First-principles data

tetragonal ZrVCu$_{2}$Ga$_{4}$ (P4mm); PBEsol; ρ$_{calc}$: 7.646 g cm⁻³; average nearest-neighbour interatomic distance: 2.590 Å; unit-cell parameter a: 3.784 Å; unit-cell parameter c: 8.312 Å; mean first-shell distance ⟨R⟩ for the Ga site: 2.717 Å
La3NOS2 (C2/m); PBEsol; CBM effective mass: 0.97 m0